Q: What does DFT (PBEsol) give for MgCdZn2Se4 (Amm2) (remark: doubtful)?
A: The ε<sub>s</sub> is 10.

Task: estimate the r2SCAN meta-GGA result for ZrTiNSe (P-6m2, no. 187).
Answer: N(E) within ~0.2 eV of E<sub>F</sub> 0.407 states/eV per atom